Compound, Symmetry, System, Method, Remark, Result
Ag2HgO2, "P43212, tetragonal", -, AMSET (on r2SCAN's bands), -, photodiode electron mobility μ_n 43.1 cm2/V·s; hole mobility in the photodiode 13.0 cm2/V·s
Pb2YSbO6, C2/c, -, AMSET (on HSE06's bands), -, photodiode electron mobility μ_n 33.4 cm2/V·s; hole mobility in the photodiode 8.6 cm2/V·s
strontium thioaluminate, "Cccm, orthorhombic", -, AMSET (on r2SCAN's bands), -, photodiode electron mobility μ_n 18.5 cm2/V·s; hole mobility in the photodiode 8.8 cm2/V·s
strontium selenogallate, "Cccm, orthorhombic", -, AMSET (on r2SCAN's bands), -, photodiode electron mobility μ_n 56.6 cm2/V·s; hole mobility in the photodiode 12.5 cm2/V·s
Ag2MgGeTe4, I-4, "wavelength: 780, thickness: 2000, diameter: 20, bias: 3, gap: HSE06, bands: semilocal", AMSET (on r2SCAN's bands), -, photodiode electron mobility μ_n 284.5 cm2/V·s; hole mobility in the photodiode 127.8 cm2/V·s
rock-salt BaTe, Fm-3m, "wavelength: 248, thickness: 2000, diameter: 80, bias: 5, gap: HSE06, bands: semilocal, electron mobility: 30, permittivity: 13", a device simulation on DFT inputs, with an input set by hand, photodiode electron mobility μ_n 30.0 cm2/V·s
InAsSe, "C2/m, monoclinic", "wavelength: 850, thickness: 600, diameter: 5, bias: 1.2, gap: HSE06, bands: hse06", AMSET (on HSE06's bands), -, photodiode electron mobility μ_n 297.0 cm2/V·s; hole mobility in the photodiode 140.0 cm2/V·s
Mg5CdS6, C2/m, -, AMSET (on r2SCAN's bands), -, photodiode electron mobility μ_n 68.4 cm2/V·s; hole mobility in the photodiode 27.2 cm2/V·s
magnesium chromate, "Cmcm, orthorhombic", -, AMSET (on r2SCAN's bands), -, photodiode electron mobility μ_n 4.8 cm2/V·s; hole mobility in the photodiode 7.4 cm2/V·s
Ba3Sr3Sb2N2, "P63/mmc, hexagonal", -, AMSET (on HSE06's bands), -, photodiode electron mobility μ_n 34.8 cm2/V·s; hole mobility in the photodiode 60.1 cm2/V·s
Ag2ZnSnTe4, I-4, -, AMSET (on r2SCAN's bands), -, photodiode electron mobility μ_n 3113.7 cm2/V·s; hole mobility in the photodiode 187.7 cm2/V·s
La2GaN3, "C2/c, monoclinic", -, AMSET (on HSE06's bands), -, photodiode electron mobility μ_n 25.7 cm2/V·s; hole mobility in the photodiode 29.6 cm2/V·s
ZnInAsTe, "R3m, rhombohedral", -, AMSET (on r2SCAN's bands), -, photodiode electron mobility μ_n 3058.3 cm2/V·s; hole mobility in the photodiode 121.4 cm2/V·s
sulvanite-type copper niobium selenide, -, "wavelength: 355, thickness: 2000, diameter: 80, bias: 5, gap: HSE06, bands: semilocal, electron mobility: 22, hole mobility: 50", a device simulation on DFT inputs, with an input set by hand, photodiode electron mobility μ_n 22.0 cm2/V·s; hole mobility in the photodiode 50.0 cm2/V·s
KSbP2Se6, "P21, monoclinic", -, AMSET (on r2SCAN's bands), -, photodiode electron mobility μ_n 1.8 cm2/V·s; hole mobility in the photodiode 2.3 cm2/V·s
MgZn4O5, P3m1, -, AMSET (on r2SCAN's bands), -, photodiode electron mobility μ_n 181.3 cm2/V·s; hole mobility in the photodiode 12.4 cm2/V·s
Nb3Cl7, "Cmce, orthorhombic", -, AMSET (on r2SCAN's bands), -, photodiode electron mobility μ_n 1.0 cm2/V·s; hole mobility in the photodiode 0.8 cm2/V·s
Zn2AlO2N, Pca21, "wavelength: 405, thickness: 400, diameter: 20, bias: 0.8, gap: HSE06, bands: semilocal", AMSET (on r2SCAN's bands), -, photodiode electron mobility μ_n 236.2 cm2/V·s; hole mobility in the photodiode 14.2 cm2/V·s
Dy3GaS6, "Cmc21, orthorhombic", -, AMSET (on r2SCAN's bands), -, photodiode electron mobility μ_n 19.8 cm2/V·s; hole mobility in the photodiode 20.9 cm2/V·s
Ba2ZnO3, "C2/c, monoclinic", -, AMSET (on r2SCAN's bands), -, photodiode electron mobility μ_n 46.6 cm2/V·s; hole mobility in the photodiode 2.3 cm2/V·s
Zn3TeSe2, "Cc, monoclinic", "wavelength: 580, thickness: 500, diameter: 5, bias: 0, gap: G0W0, bands: semilocal", AMSET (on r2SCAN's bands), -, photodiode electron mobility μ_n 549.9 cm2/V·s; hole mobility in the photodiode 48.2 cm2/V·s
Mg3(BO3)2, Pnnm, -, AMSET (on r2SCAN's bands), -, photodiode electron mobility μ_n 98.6 cm2/V·s; hole mobility in the photodiode 5.1 cm2/V·s
Cd3TeSe2, "Fdd2, orthorhombic", -, AMSET (on r2SCAN's bands), -, photodiode electron mobility μ_n 586.4 cm2/V·s; hole mobility in the photodiode 30.4 cm2/V·s
grossite (calcium dialuminate), -, "wavelength: 193, thickness: 2000, diameter: 80, bias: 5, gap: HSE06, bands: semilocal, hole mobility: 1.5", AMSET (on r2SCAN's bands), with an input set by hand, photodiode electron mobility μ_n 41.3 cm2/V·s